Simulation summary

cubic Y2O3 [Ia-3], Ge on Y's site next to interstitial H, charge -1, spin 1/2, on the Y site with 6 O at a mean 2.28 Å, about C1 symmetry, nucleus: H with 1 O at 0.99 Å and 2 Y at 2.65 to 2.75 Å, part of the defect, 2.24 Å from the atom with the most spin by PBEsol on HSE06 geometries (remark: this charge is never the stable one) → isotropic ¹H hyperfine coupling a 7.24 MHz, axial ¹H hyperfine coupling b (A∥ = a + 2b) 14.4 MHz, net spin on the atom (in its Voronoi cell) 0.132 electrons
gallium phosphide, complex of a N substitutional on P and an interstitial H atom, charge 0, spin 1/2, about C3v symmetry, nucleus: H with 1 N at 1.04 Å, part of the defect, 2.12 Å from the atom with the most spin by PBEsol on HSE06 geometries → isotropic ¹H hyperfine coupling a -14.1 MHz, axial ¹H hyperfine coupling b (A∥ = a + 2b) 20.4 MHz, net spin on the atom (in its Voronoi cell) 0.186 electrons
3C-silicon carbide, complex of a B substitutional on C and an interstitial H atom, 3C polytype, charge +1, spin 1/2, about C2v symmetry, nucleus: H with 1 B at 1.18 Å and 2 Si at 1.72 Å, part of the defect, 1.18 Å from the atom with the most spin by PBEsol on HSE06 geometries (remark: probably depends on the cell's size) → isotropic ¹H hyperfine coupling a -5.92 MHz, axial ¹H hyperfine coupling b (A∥ = a + 2b) -2.79 MHz, net spin on the atom (in its Voronoi cell) 0.007 electrons
zircon-type hafnium silicate, complex of a Si-on-Hf antisite and an interstitial H atom, charge 0, spin 1/2, about C1 symmetry, nucleus: H with 1 O at 0.98 Å, part of the defect, 2.31 Å from the atom with the most spin by DD-PBE0 on HSE06 geometries (remark: this charge is never the stable one) → isotropic ¹H hyperfine coupling a -9.90 MHz, axial ¹H hyperfine coupling b (A∥ = a + 2b) 12.7 MHz, net spin on the atom (in its Voronoi cell) 0.099 electrons
c-boron nitride, complex of a C substitutional on N and an interstitial H atom, charge -1, spin 1/2, about Cs symmetry, nucleus: H with 1 N at 1.04 Å and 1 B at 1.39 Å, part of the defect, 1.39 Å from the atom with the most spin by r2SCAN on HSE06 geometries (remark: this charge is never the stable one) → isotropic ¹H hyperfine coupling a 7.00 MHz, axial ¹H hyperfine coupling b (A∥ = a + 2b) 26.0 MHz, net spin on the atom (in its Voronoi cell) 0.071 electrons
magnesium oxide, complex of a Na substitutional on Mg and an interstitial H atom, charge -1, spin 1/2, about C3v symmetry, nucleus: H with 1 Na at 1.84 Å, 3 Mg at 1.86 Å and 4 O at 1.95 to 2.00 Å, part of the defect and with the most spin by r2SCAN on HSE06 geometries (remark: this charge is never the stable one) → isotropic ¹H hyperfine coupling a 1252 MHz, axial ¹H hyperfine coupling b (A∥ = a + 2b) -0.15 MHz, net spin on the atom (in its Voronoi cell) 0.521 electrons
ZrSiO4 [I41/amd], interstitial H, charge 0, spin 1/2, about C1 symmetry, nucleus: H with 1 O at 0.99 Å and 1 Zr at 2.53 Å, part of the defect, 2.53 Å from the atom with the most spin by PBEsol on HSE06 geometries (remark: this charge is never the stable one) → isotropic ¹H hyperfine coupling a 8.71 MHz, axial ¹H hyperfine coupling b (A∥ = a + 2b) 3.15 MHz, net spin on the atom (in its Voronoi cell) 0.016 electrons
gallium nitride, complex of a Ca substitutional on Ga and an interstitial H atom, charge +1, spin 1/2, about C1 symmetry, nucleus: H with 1 N at 1.02 Å, part of the defect, 4.76 Å from the atom with the most spin by HSE → isotropic ¹H hyperfine coupling a 0.34 MHz, axial ¹H hyperfine coupling b (A∥ = a + 2b) 0.67 MHz, net spin on the atom (in its Voronoi cell) 0.000 electrons